DD-r2SCANH gives calcium metavanadate (CaV$_2$O$_6$) in C2/m, #12 an excess of the smallest direct bandgap over the fundamental bandgap at the DD-r2SCANH level of 0.04 eV.